First-principles data

## organosilicate glass (SiCOH) with one methyl group to each Si (modelled as Si22C22O33H66), reaction Si-O + H2S → Si-SH + H-O of one molecule with one Si-O bond, at one 1.62 Å bond picked as typical, with the attacked Si bonded to 3 O and 1 C, and the leaving O to 2 Si at an angle of 148° to the bond
r2SCAN+rVV10 results
remark: this method missed its lab check on reaction energies; the glass is a bond-switching model
free energy of reaction (each gas at 1 bar, 25 °C): 1.41 eV
free energy of reaction (each gas at 1 bar, 400 °C): 2.01 eV
free energy of reaction (each gas at 1 bar, 900 °C): 2.76 eV

## GeS<sub>2</sub> (amorphous), reaction S-S + CH3OH → S-OCH3 + H-S of one molecule with one S-S bond, at one 2.06 Å bond picked as typical, with the attacked S bonded to 1 S and 1 Ge, and the leaving S to 2 S at an angle of 107° to the bond
r2SCAN+rVV10 results
remark: this method missed its lab check on reaction energies; a learned potential made the glass
free energy of reaction (each gas at 1 bar, 25 °C): 1.12 eV
free energy of reaction (each gas at 1 bar, 400 °C): 1.71 eV
free energy of reaction (each gas at 1 bar, 900 °C): 2.44 eV

## non-crystalline SiOCN with 11 atom % H (represented by Si<sub>40</sub>O<sub>40</sub>N<sub>18</sub>C<sub>10</sub>H<sub>14</sub>), reaction Si-O + HBr → Si-Br + H-O of one molecule with one Si-O bond, for cleavage of one 1.63 Å bond selected for a low transition-state energy, where the attacked Si has 4 O neighbors and the departing O has 2 Si neighbors, with an Si–O–Si angle of 144°
r2SCAN+rVV10 results
remark: this method missed its lab check on reaction energies; the glass is a bond-switching model
free energy of reaction (each gas at 1 bar, 25 °C): 0.41 eV
free energy of reaction (each gas at 1 bar, 400 °C): 0.98 eV
free energy of reaction (each gas at 1 bar, 900 °C): 1.71 eV

## amorphous SiO_x (x = 1.5) in a supercell of composition Si<sub>44</sub>O<sub>66</sub>, reaction Si-Si + H2 → Si-H + H-Si of one molecule with one Si-Si bond, at one 2.41 Å bond picked as typical, with the attacked Si bonded to 4 Si, and the leaving Si to 2 O and 2 Si at angles of 102°, 110° and 118° to the bond
r2SCAN+rVV10 results
remark: this method missed its lab check on reaction energies; the glass is a bond-switching model
free energy of reaction (each gas at 1 bar, 25 °C): 1.09 eV
free energy of reaction (each gas at 1 bar, 400 °C): 1.58 eV
free energy of reaction (each gas at 1 bar, 900 °C): 2.24 eV

## Al<sub>2</sub>SiO<sub>5</sub> (amorphous), reaction Si-O + H2 → Si-H + H-O of one molecule with one Si-O bond, one site chosen for a low-lying TS, bond length 1.57 Å, attacked Si neighbors: 4 O, leaving O neighbors: 1 Si + 1 Al, Si–O–Al angle: 121°
r2SCAN+rVV10 results
remark: this method missed its lab check on reaction energies; a learned potential made the glass; the search is unsure in glasses with a metal; the attacked bond doesn't fully break
free energy of reaction (each gas at 1 bar, 25 °C): 1.50 eV
free energy of reaction (each gas at 1 bar, 400 °C): 1.99 eV
free energy of reaction (each gas at 1 bar, 900 °C): 2.65 eV

## Ga<sub>2</sub>O<sub>3</sub> (amorphous), reaction Ga-O + NH3 → Ga-NH2 + H-O of one molecule with one Ga-O bond, at a typical 1.88 Å bond making Ga–O–Ga angles of 123° and 136°, target Ga bonded to 4 O, leaving O to 3 Ga
r2SCAN+rVV10 results
remark: this method missed its lab check on reaction energies; a learned potential made the glass; other bonds change too; the search is unsure in glasses with a metal; the attacked bond doesn't fully break
free energy of reaction (each gas at 1 bar, 25 °C): 0.99 eV
free energy of reaction (each gas at 1 bar, 400 °C): 1.65 eV
free energy of reaction (each gas at 1 bar, 900 °C): 2.49 eV

## amorphous Ta2O5, reaction Ta-O + HBr → Ta-Br + H-O of one molecule with one Ta-O bond, at one 1.93 Å bond picked as typical, with the attacked Ta bonded to 5 O, and the leaving O to 2 Ta at an angle of 135° to the bond
r2SCAN+rVV10 results
remark: this method missed its lab check on reaction energies; a learned potential made the glass; other bonds change too; the search is unsure in glasses with a metal; the molecule falls apart with next to no barrier; the attacked bond doesn't fully break; includes a lasting rearrangement of the glass
free energy of reaction (each gas at 1 bar, 25 °C): 2.18 eV
free energy of reaction (each gas at 1 bar, 400 °C): 2.78 eV
free energy of reaction (each gas at 1 bar, 900 °C): 3.55 eV